Si(CH3)3/Ru(0001) adsorption system; RPBE//rev-vdW-DF2 (remark: the same calculation in rev-vdW-DF2 missed its lab check); formation energy (against CH4(g), SiH4(g) and H2(g)) 1.02 eV